amorphous InGaZnO<sub>4</sub>, O atom (neighbours Zn at 1.95 Å (which has 6 O), Ga at 1.95 Å (6 O), Zn at 2.00 Å (5 O), In at 2.17 Å (7 O)), quenched sample no. 7, free of defects, convolved with a 1 eV broadening function, energies calibrated on the observed peak of ZnO | r2SCAN with half a core hole (remark: such values missed their lab check; a learned potential made the glass) | onset of the O K-edge absorption (where the cross-section reaches 0.25 Mb): 532.11 eV | centroid of the O K-edge absorption (over 528 to 548 eV): 539.53 eV | peak energy of the O K-edge absorption (1st of 3 peaks): 534.1 eV | peak energy of the O K-edge absorption (2nd of 3 peaks): 541.1 eV | peak energy of the O K-edge absorption (3rd of 3 peaks): 545.8 eV